We ran r2SCAN on r2SCAN+rVV10 geometries on a surface Hf atom (bonded to 6 O, and to N of the adsorbate; 1.5 Å below the adsorbate-free surface's top heavy atom; one of 2 alike) beside the adsorbed product of the step O-Hf(NEtMe)3* + O → O-Hf(NEtMe)2(NMeCHMe)* + OH (earlier: Hf(NEtMe)4 binds at O-H and loses NEtMe as HNEtMe) on hydroxylated m-HfO$_2$($\bar{1}$11) with terminal and bridging OH coverages of 2.3 and 2.3 nm⁻² (surface coverage 0.76 nm⁻²) (remark: the product may have lower forms) and found that its Bader charge of Hf (ground state) is 2.65 e and its local spin moment of Hf (ground state) is 0.00 μB.
When Ta on Hf's site next to a vacancy of Zr in HfZrO4 (Pc) (polar orthorhombic phase, Hf and Zr in alternate (001) planes, charge -3) is calculated with r²SCAN, the Bader charge of Hf (one atom 3.8 Å from the defect's centre) is 2.64 e, the Bader charge of O (one atom 4.0 Å from the defect's centre, the lower in value of 2 sorts there) is -1.33 e, the Bader charge of O (one atom 4.0 Å from the defect's centre, the higher in value of 2 sorts there) is -1.26 e, the Bader charge of O (one atom 4.2 Å from the defect's centre) is -1.29 e and the Bader charge of Hf (one atom 4.7 Å from the defect's centre) is 2.65 e.